Simulation summary

amorphous SiO2 bearing 4.1 OH groups per square nanometer, N atom (in a molecule with no bond to the surface; bonded to 2 C and Si; accepting an H bond from O) of intact adsorbed trimethyl(pyrrolidino)silane, at a coverage of 0.69/nm²
functional: PBEsol ΔSCF on r²SCAN+rVV10 geometries
remark: not checked against measurements; one small patch, and a learned potential made the glass; the surface is metastable, as it has a lower form; at best metastable, as a reacted form is lower
core-level N 1s binding-energy shift (relative to N bonded to 2 C and Si in gaseous SiMe3(NC4H8)): 0.86 eV

beta-Si3N4, Si_N center, charge +1, on the N site with 3 Si at 1.73 Å, atom: N with 4 Si at 1.87 to 1.94 Å, 1.9 Å from the defect
functional: r²SCAN ΔSCF
remark: such values missed their lab check
core-level N 1s binding-energy shift (relative to the same site in the perfect crystal): 2.15 eV
core-level N 1s binding-energy shift (relative to the mean over N's sites in the perfect crystal): 1.85 eV
initial-state part of the N 1s shift (relative to the same site in the perfect crystal): 2.64 eV
final-state (screening) part of the N 1s shift (relative to the same site in the perfect crystal): -0.49 eV